Computed values

SiCl3 adsorbed on Si-terminated PtSi(011) (axes b < a < c) precovered with 10.1 Pt per nm², 1.58 nm² cell by RPBE//rev-vdW-DF2 (remark: the same calculation in rev-vdW-DF2 missed its lab check on clean surfaces; an adsorbed state may be short-lived) -> formation energy (against HCl(g), SiH4(g) and H2(g)) -3.10 eV, change in adsorption energy from the clean surface (positive if weaker) -0.53 eV
pristine iridium (111) substrate, C atom (bonded to 3 H and N; C-N 1.47 Å; one of 5 alike) of intact adsorbed Al(NMe2)3, coverage 0.98 per nm² by RPBE ΔSCF on r2SCAN+rVV10 geometries (remark: its lab check passed, but had no case like this) -> core-level C 1s binding energy (from the Fermi level, calibrated to one measured line) 284.96 eV
clean RuAl(110), ordered monolayer of the carboxylic acid C11H5F17O2 (R-COOH → RCOO* + ½ H2, R = 1H,1H,2H,2H-perfluorodecyl) by r2SCAN+rVV10 on rev-vdW-DF2 geometries (remark: this kind of calculation missed its lab check; r2SCAN+rVV10's magnetism here may be an artefact) -> packing density with the lowest energy per molecule (out of 2.28, 2.66 and 3.19) 2.66 molecules/nm²
monoclinic hafnium dioxide (P21/c), Sn–Ca defect pair (Sn_Hf–Ca_Hf), charge -1, spin 1/2, about C1 symmetry, nucleus: O with 1 Sn at 2.00 Å, 1 Hf at 2.09 Å, 1 O at 2.16 Å and 1 Ca at 2.44 Å, with the most spin by PBEsol on HSE06 geometries (remark: this charge is never the stable one; the sign means little, as η is near 1) -> quadrupole coupling eQVzz/h of ¹⁷O 6.66 MHz